DFT results

Compound  Symmetry  Theory  Remark  E<sub>mix</sub> (ref. Cu<sub>2</sub>HfTe<sub>3</sub> and Cu<sub>2</sub>ZrTe<sub>3</sub>, both C2/m) [meV/atom]
Cu₄HfZrTe₆  Cm  r²SCAN  doubtful: it includes the strain energy of another functional's geometry  0.167